DFT results

Crystal; Space group; System; Theory; Remark; Result
the reaction C2H4* → 2 CH2* on Si-terminated IrSi(011) (axes b < a < c); -; -; rev-vdW-DF2; -; "C–C separation in the transition state of the bond undergoing scission 2.01 Å; ν_imag of the transition state (magnitude, slab frozen) 456 cm^-1; net adsorbate charge at the transition state from Bader analysis -0.72 e; ZPE correction to the forward barrier -0.06 eV"
gas-phase reaction SiH3(NEtMe) → SiH3(NHMe) + C2H4; -; -; CCSD(T)//PBE0-D3(BJ); not checked against measurements; ΔH_rxn at 298 K 73.7 kJ mol⁻¹
a-Al2O3 on monolayer WSe2; -; "O atom (bonded to 3 Al at 1.76 to 1.83 Å; 5.9 Å into the amorphous Al2O3 from the interface) in a stack"; HSE06 on HSE06+D3(BJ) geometries; one small model of the interface; net charge on O from ground-state IAO population analysis -0.89 e
CH3CN(ads) on Ir(111); -; -; rev-vdW-DF2; -; "shortest C–Ir bond length between adsorbate and surface 2.04 Å; shortest N–Ir bond length between adsorbate and surface 2.01 Å; intra-adsorbate C–H bond length 1.10 Å; d(C–C) in the adsorbate 1.50 Å; intra-adsorbate C–N bond length 1.34 Å"
gas-phase reaction Al(nBu)Cl2 → AlHCl2 + C4H8; -; C4H8: 1-butene; CCSD(T)//PBE0-D3(BJ); not checked against measurements; ΔH_rxn at 298 K 121.8 kJ mol⁻¹
the aqueous conversion of [HfBr(OH)3(H2O)2] (distorted octahedral, singlet) to [HfBr(OH)3(H2O)3] (pentagonal bipyramidal, singlet); -; balanced by liquid water; ωB97M-V/SMD//B3LYP-D4 with no outer waters; not checked against measurements; standard Gibbs energy change at 25 °C 27.2 kJ mol⁻¹
gas-phase reaction Zn(iPrCp)2 → Zn(iPrCp) + iPrCp; -; -; PBE0-D3(BJ); -; "d_min(Zn-C) to the leaving ligand in the reactant 1.980 Å; longest Zn-C(leaving ligand) distance in the reactant geometry 3.354 Å; Wiberg-Mayer bond order to the leaving group (total) 0.67; relaxed force constant of the breaking bond 183 N/m; QTAIM charge of the leaving ligand in the reactant -0.45 e; non-ZPE-corrected dissociation energy to fragments in their unrelaxed geometries 301 kJ mol⁻¹"
rutile TiO2; -; Cu-for-Ti substitution, charge +2, spin 5/2, about C1 symmetry, nucleus: O with 3 Ti at 1.91 to 2.00 Å, 3.51 Å from the atom with the most spin, mean of 2 alike; PBEsol on HSE06 geometries; "a lower, rearranged state exists; not a gapped ground state in this method"; "isotropic hyperfine interaction with the oxygen-17 nucleus -1.19 MHz; oxygen-17 anisotropic hyperfine constant b, defined by A∥ = a + 2b -1.26 MHz; quadrupolar coupling constant χ of oxygen-17 1.16 MHz; site spin magnetisation (Voronoi-cell integration) 0.047 electrons"
InGaZnO4 (amorphous); -; "In atom (neighbours O at 2.01, 2.07, 2.12, 2.18 and 2.44 Å; nearest metal Zn at 3.00 Å; 4.78 Å from the defect) at an O vacancy (charge +1; the missing O was bonded to 2 In and 1 Zn; nearest metals In at 1.9 Å, In at 2.2 Å, Zn at 2.5 Å, Ga at 3.4 Å and Ga at 3.6 Å)"; HSE06 on r²SCAN geometries; "a learned potential made the glass; this form is never the stable one in HSE06"; "integrated s spin density within the atom's PAW sphere 0.001 electrons; p-orbital spin population in the atom's PAW sphere 0.000 electrons; d-projected spin population within the atomic PAW sphere 0.000 electrons"
Ta/1T-PtSe2 monolayer (single adatom); -; surface reaction allowed; DFT (PBEsol); "the same calculation in r2SCAN+rVV10 missed its lab check; an atom lies within the surface; it reacts with the surface, and a lower structure may well be missing"; E_bind vs. free atom (> 0 if bound) 7.88 eV
MeSO3H adsorbed on α-cristobalite SiO2(101) with 2.4 OSiMe3 and 2.4 OH per nm²; -; coverage 0.61 per nm², intact; RPBE-D3//r²SCAN+rVV10; "not checked against measurements; distant slab atoms move, so it may depend on the cell's size; one of several forms of this termination"; adsorption energy, negative when adsorption is favourable -0.67 eV
amorphous mixed oxide of indium, gallium and zinc in the atomic proportions 5:1:3; -; "O atom (bonded to 2 In, 1 Ga and 1 Zn; 3.82 Å from the defect) at an O vacancy (charge +2; the missing O was bonded to 3 In and 1 Zn; nearest metals In at 2.3 Å, In at 2.3 Å, Zn at 2.6 Å, In at 2.6 Å and In at 3.7 Å)"; r2SCAN meta-GGA; "such values missed their lab check; a learned potential made the glass"; "nuclear quadrupole coupling constant C_Q of ¹⁷O 1.97 MHz; asymmetry parameter η of the electric field gradient tensor 0.46"
aqueous cleavage of the Si-O bond of Si(OH)2(O⁻)-OSiH3 (a cluster model of SiO2 in an alkali) by HF with H3O⁺; -; microsolvated by 3 additional H2O, c(preassociated etchant) = 1 mol/L, associative path; ωB97M-V/SMD//B3LYP-D4; this method missed its lab check; "electronic part (gas phase) of the Gibbs activation barrier at 25 °C 46.4 kJ mol⁻¹; implicit-solvent correction to the activation free energy at 25 °C -21.1 kJ mol⁻¹; zero-point component ΔE_ZPE of the Gibbs activation energy at 25 °C 2.3 kJ mol⁻¹; thermal enthalpy contribution to ΔG‡ at 25 °C -2.7 kJ mol⁻¹; entropic component of the activation free energy (−TΔS, 25 °C) 7.2 kJ mol⁻¹"
CuAl2; I4/mcm, tetragonal; off-stoichiometric, +0.2 at.% Cu; r²SCAN + transition-state theory with r²SCAN vibrations; "this method missed its lab check on diffusion in compounds; a lower path may exist"; "Ea(Al, ⊥ c, 300 °C) for net transport, non-tracer 1.55 eV; common logarithm of the basal-plane net-transport diffusivity (not the tracer value) of aluminum in cm²/s at 100 °C -23.6; common logarithm of the basal-plane net-transport diffusivity (not the tracer value) of aluminum in cm²/s at 300 °C -16.3; common logarithm of the basal-plane net-transport diffusivity (not the tracer value) of aluminum in cm²/s at 400 °C -14.2; basal-plane Arrhenius prefactor of the net-transport diffusivity of Al, not tracer 0.002 cm²/s; basal-plane activation volume ΔV* of the net-transport diffusion coefficient of Al (not the tracer coefficient) 0.98 atomic volumes"
hydroxylated α-Al2O3 substrate, (0001) face, bridging OH site density 15.3 nm⁻²; -; reaction O-H* + Hf(OtBu)4 → O-Hf(OtBu)3* + tBuOH (first ligand exchange), A = 1.37 nm² per surface cell; HSE06-D3(BJ)//r²SCAN+rVV10; "r2SCAN+rVV10 missed its lab check on barriers; crowded by its periodic images"; "activation barrier from the adsorbed state 0.45 eV; transition state energy with respect to the isolated reactants -1.47 eV; backward barrier from the adsorbed products 0.64 eV"
SiO2 on 4H-SiC(0001) and (000-1) (model 4); -; "O atom (bonded to 1 H at 1.00 Å and 2 Si at 1.75 to 1.78 Å; bonded to the added H; 0.9 Å into the amorphous SiO2 from the interface at the Si face (0001) of 4H-SiC) at a regular C-C bond with added H (charge +1; 0.2 Å into the 4H-SiC from the interface at the Si face (0001) of 4H-SiC) in a stack"; PBEsol ΔSCF on HSE06 geometries; "atoms' shifts narrowly missed their lab check; one small model of the interface; the passivant doesn't stay bonded at the defect"; "defect-induced shift in the O 1s binding energy of the same atom 2.98 eV; O 1s core-level shift in the initial-state approximation, with respect to the same atom in the absence of the defect 2.82 eV; final-state component of the O 1s CLS vs. the same atom in the defect-free cell 0.16 eV"
isolated neutral V–Cu atom pair; -; lowest electronic state found, classical scattering, repulsive part of the potential, vs. center-of-mass energy; scalar-relativistic r²SCAN; not checked against measurements; "momentum transfer cross-section σmt at a collision energy of 100 eV 3.18 Å²; momentum transfer cross-section σmt at a collision energy of 300 eV 1.94 Å²; momentum transfer cross-section σmt at a collision energy of 1000 eV 1.04 Å²; momentum transfer cross-section σmt at a collision energy of 3000 eV 0.542 Å²"
Si-terminated bare CoSi2(111) surface (outermost trilayer Si-Co-Si); -; Cl atom (bonded to Si and Co of the surface) of reacted TiCl4 (split into Cl3Ti (on Co and Si) and Cl (on Co and Si)), surface coverage 0.91 nm⁻²; PBEsol ΔSCF on r²SCAN+rVV10 geometries; "its lab check passed, but had no case like this; other products may be lower"; Cl 2p3/2 core-level binding energy relative to EF (calibrated against one experimental peak) 198.98 eV
antipolar Pbca HfO2 (001) slab in vacuum (6 cation layers); -; indexing cell 10.0 Å × 5.2 Å × 5.0 Å, HF uptake of 2 per 52 Å² per side; r²SCAN+rVV10; "not checked against measurements; sensitive to the arrangement of H"; "absolute value of the vacuum-level discontinuity across the film 0.00 eV; Δ(E_vac − E_VBM) relative to the bare film (bulk VBM, mean of the two faces) 0.48 eV"
gaseous Al(SiH3)Cl2; -; name: dichloro(silyl)aluminium; ωB97M-V//ωB97X-D3(BJ); -; "Al 3p weight in the excess-electron MO of the relaxed anion 40 %; Al 3s weight in the excess-electron MO of the relaxed anion 24 %; Cl 3p weight in the excess-electron MO of the relaxed anion 12 %; Si 3p weight in the excess-electron MO of the relaxed anion 6 %; H 1s weight in the excess-electron MO of the relaxed anion 4 %; portion of the geometry-optimised anion's extra-electron orbital falling outside the shells occupied in the free atoms 10 %"
Ni cluster with 5 atoms on Co(0001); -; unreacted with the surface; RPBE; the same calculation in r2SCAN+rVV10 missed its lab check; energy of the heaped or upright form less the flat-lying form 0.85 eV
amorphous Si3N4 bearing 4.3 NH2 groups and 4.3 NH groups per square nanometer; -; adsorbed atomic O, surface coverage 0.86 nm⁻²; r²SCAN on r²SCAN+rVV10 geometries; "one small patch, and a learned potential made the glass; the surface is metastable, as it has a lower form; a bond of the surface opens"; ΔE_vac (adsorbate-covered minus adsorbate-free surface) 0.32 eV
gaseous SnCl4(NCMe); -; name: (acetonitrile)tetrachlorotin; binary-encounter-Bethe (BEB) theory on Hartree-Fock orbitals with an ωB97M-V threshold; not checked against measurements; "total cross section for ionization by electron impact at 100 eV 20.6 Å²; total cross section for ionization by electron impact at 200 eV 16.0 Å²; total cross section for ionization by electron impact at 500 eV 9.25 Å²; total cross section for ionization by electron impact at 1000 eV 5.56 Å²"
Hf0.5Zr0.5O2:(Ta,N) in the polar Pca2₁ phase, 3.12% cation-site Ta and 1.56% anion-site N; -; mechanically free, single SQS configuration Zr16Hf15TaO63N, uniform polarization flip, spacer layers turn polar and polar layers turn into spacers; r2SCAN meta-GGA; "the same calculation in r2SCAN+rVV10 missed its lab check; another path to the same state is lower; real films switch at far lower fields"; "intrinsic coercive field from the maximum slope of the switching path, forward 12.4 MV/cm; theoretical intrinsic coercivity from the steepest slope of the polarization-reversal path, backward 12.0 MV/cm"
amorphous In-Zn-O with In:Zn = 1:5; -; random atom, pristine; r²SCAN ΔSCF; "not checked against measurements; a learned potential made the glass"; "In 3d ⟨ΔEb⟩ over 4 sites (zero at the mean In binding energy of the film without defects) -0.29 eV; Eb(In 3d, lowest of 4 sites) − Eb(In 3d, defect-free film mean) -0.56 eV; highest of 4 site-resolved indium 3d binding-energy shifts, with the indium mean in the defect-free film taken as zero -0.14 eV; 1-sigma scatter of the indium 3d core-electron binding energy shift (ΔCEBE) across 4 sites 0.19 eV; O 1s ⟨ΔEb⟩ over 16 sites (zero at the mean O binding energy of the film without defects) 0.02 eV; Eb(O 1s, lowest of 16 sites) − Eb(O 1s, defect-free film mean) -0.52 eV"
tetragonal (P42/nmc) Hf0.5Zr0.5O2 with Ti on 18.8% of the cation sites; -; stress-free, one quasi-random Hf13Zr13Ti6O64 cell; r²SCAN+rVV10; "this method missed its lab check; the tetragonal cell is distorted, and is tetragonal only on average"; ΔE relative to the polar Pca2_1 phase 11.8 meV per formula unit
the aqueous cleavage of the Si-N bond of SiF2-NH in the ring SiF2NH(SiH2NH)2 (a cluster model of silicon nitride) by HF2⁻; -; 3 further explicit waters, etchant at 1 mol/L, associative path; PBE0-D3(BJ)/SMD//B3LYP-D4; "this method missed its lab check; the change with temperature is unreliable; ωB97M-V's Si-N barriers are far below those from measured etch rates"; log10(k_Eyring/s⁻¹) per bond at 80 °C with 1 mol/L etchant 0.9
the gas-phase dissociation TiF3(NMe2)⁻ → TiF3 + NMe2⁻; -; -; ωB97M-V//ωB97X-D3(BJ); not checked against measurements; energy change on dissociation at 0 K 3.79 eV
SiHCl3 adsorbed on tetragonal MoSi2(110) with mixed Mo/Si termination; -; -; detailed balance with unit sticking on RPBE//rev-vdW-DF2; the same calculation in rev-vdW-DF2 missed its lab check on binding energies; "desorption rate constant at 200 °C, log10(k/s⁻¹) 9.8; desorption rate constant at 300 °C, log10(k/s⁻¹) 10.9; desorption rate constant at 400 °C, log10(k/s⁻¹) 11.7"
diamond cubic Si; Fd-3m; interstitial Y, net spin 1 μB at charge +2 and 2 μB at charge +1; HISS; "the spin is unsure; such barriers missed their lab check, and real ones can be far lower"; "non-radiative electron-capture barrier by Marcus theory, starting from charge state +2 0.93 eV; Marcus barrier for hole capture in charge state +1 2.21 eV"
organosilicate glass (SiCOH) with CH3/Si = 2/3 (Si27C18O45H54 model); -; one H2O molecule, most stable site in a single supercell, center 1.96 Å from the nearest unperturbed host atom, shortest guest–host distance d(H–O) = 2.15 Å, static; r²SCAN+rVV10; the glass is a bond-switching model; "ω_harm of the guest (7th highest mode, fixed host) 160 cm^-1; ω_harm of the guest (8th highest mode, fixed host) 100 cm^-1; ω_harm of the guest (9th highest mode, fixed host) 80 cm^-1"
F-covered TiN(111) with all sites of the next N plane occupied by F; -; reaction F* + BuSH → SBu* + HF (BuSH = butanethiol), 0.93 nm² periodic slab, gas held at 10 Pa; transition-state theory on r²SCAN+rVV10; not checked against measurements; "Arrhenius activation energy for desorption of the gaseous product at 250 °C 0.25 eV; lg(A/s⁻¹), desorption of the gaseous product, T = 250 °C 14.7; base-10 logarithm of the product desorption rate constant in s⁻¹ at 250 °C 12.3"